Simulation summary

## potassium triniobate in Cmcm, hydrogen interstitial (H_i), under the most favorable growth conditions for the defect
r2SCAN with HSE06 band edges results
remark: further charges may be stable
defect formation energy at mid-gap: -0.64 eV

## K5Y2Si4O13F in P21/m, oxygen-site chlorine (ClO), 2e (0.72, 0.25, 0.49), under optimal growth conditions for forming this defect
r2SCAN with HSE06 band edges results
defect formation energy at mid-gap: 1.56 eV

## AgInP2Se6 in P-31c, selenium-site fluorine (FSe), under the most favorable growth conditions for the defect
r2SCAN+rVV10 with HSE06 band edges results
defect formation energy at mid-gap: 1.03 eV

## zinc aluminate spinel, missing aluminum atom (VAl), under the most favorable growth conditions for the defect
r2SCAN with HSE06 band edges results
defect formation energy at mid-gap: 3.47 eV

## Na6CdCl8 in Fm-3m, chlorine-site sulfur (SCl), 24e (0.24, 0, 0), under optimal growth conditions for forming this defect
r2SCAN with HSE06 band edges results
defect formation energy at mid-gap: 1.72 eV

## ordered AgInSe1.5S0.5 in C2, hydrogen interstitial (H_i), under the most favorable growth conditions for the defect
r2SCAN+rVV10 with HSE06 band edges results
defect formation energy at mid-gap: 1.09 eV

## B4 magnesium selenide, selenium-site fluorine (FSe), under the most favorable growth conditions for the defect
r2SCAN+rVV10 with HSE06 band edges results
defect formation energy at mid-gap: 1.08 eV

## alpha-PbO2-type GeO2 in Pbcn, N on O's site, in the growth that favours it most
r2SCAN with HSE06 band edges results
defect formation energy at mid-gap: 2.55 eV

## Th2S5 in Pbcn, sulfur-site chlorine (ClS), 4c position, (x, y, z) = (0, 0.75, 0.25), growth chemical potentials minimizing the defect's E_form
r2SCAN with HSE06 band edges results
remark: further charges may be stable
defect formation energy at mid-gap: 0.79 eV

## silicon carbide in P3m1, silicon-site aluminum (AlSi), 1b position, (x, y, z) = (1/3, 2/3, 0.2), growth chemical potentials giving the defect its lowest E_form
r2SCAN with HSE06 band edges results
remark: further charges may be stable
defect formation energy at mid-gap: 0.78 eV

## Sn2TeSe6 in C2/m, tin-on-tellurium antisite defect (SnTe), under the most favorable growth conditions for the defect
r2SCAN+rVV10 with HSE06 band edges results
remark: further charges may be stable
defect formation energy at mid-gap: 0.07 eV

## CuSi2P3 in Cc, silicon-on-copper antisite defect (SiCu), under the most favorable growth conditions for the defect
r2SCAN with HSE06 band edges results
remark: further charges may be stable
defect formation energy at mid-gap: 1.93 eV